DFT results

| Compound | Symmetry | System | Theory | Remark | Result |
|---|---|---|---|---|---|
| W | Im3̄m | B bound to a monovacancy, boron uptake from B₂H₆ with H₂ evolution, at a site bordered by 5 W, counting the cost of creating the vacancy | RPBE on rescaled r²SCAN geometries | not checked against measurements | solution energy without ZPE correction 2.79 eV; ZPE-corrected solution energy (ZPE from r2SCAN) 2.42 eV |
| RuO₄ on clean monoclinic ZrO₂(1̄11) | - | molecular adsorption, coverage 0.75 nm⁻² | r²SCAN+rVV10 | - | shortest O-Zr bond length between adsorbate and surface 2.36 angstrom; shortest Ru-O bond length between adsorbate and surface 2.22 angstrom; largest Δd(Ru-O) on adsorption 0.048 angstrom |